Simulation summary

r2SCAN on r2SCAN+rVV10 geometries run on ZnO(10-10) (wurtzite, clean surface), surface O atom (bonded to 3 Zn, and to Hf of the adsorbate; 0.1 Å below the adsorbate-free surface's top heavy atom) beside the adsorbed product of the step Hf(NMe2)4 → Hf(NMe2)3* + NMe2*, coverage 0.75 per nm² (remark: the product may have lower forms) finished: Bader charge of O (ground state) = -1.29 e, Bader charge of O (with the core hole, counting its charge) = -0.81 e
r2SCAN+rVV10 run on Co grown pseudomorphically on Ni(100) (remark: this method missed its lab check on wetting; the reference is hcp Co, though this method puts fcc lower) finished: energy per atom to add monolayer 1 from the unstrained bulk metal (negative if it wets) = 0.02 eV, energy per atom to add monolayer 2 from the unstrained bulk metal = -0.11 eV, energy per atom to add monolayer 3 from the unstrained bulk metal = -0.02 eV, change in surface energy from the first monolayer, against the bulk metal = 0.05 J/m²